reduced-density amorphous InGaZnO4 (ρ = 5.24 g cm⁻³), O vacancy (charge +1; the missing O was bonded to 2 Ga and 2 Zn; nearest metals Ga at 1.7 Å, Zn at 2.1 Å, Zn at 2.3 Å, Ga at 2.6 Å and Zn at 3.5 Å) | DFT (r2SCAN) (remark: not checked against measurements; a learned potential made the glass; the structure isn't a minimum in HSE06; this form is never the stable one in HSE06) | standard deviation of the whole ESR pattern from In, Ga and H hyperfine splittings 77.4 mT | standard deviation of the whole ESR pattern from In, Ga and H hyperfine splittings (without the nucleus that adds most) 22.3 mT | participation ratio of the spin (as a share of a cell of about 170 atoms) 0.037
α-cristobalite SiO2(101) with 4.9 single silanols per nm², C atom (bonded to 3 H and C; one of 5 alike) of intact adsorbed Nb(OEt)5, coverage 0.61 per nm² | r2SCAN ΔSCF on r2SCAN+rVV10 geometries (remark: its lab check passed, but had no case like this) | core-level C 1s binding energy (from the vacuum level of the adsorbate-free surface, calibrated to one measured line) 289.78 eV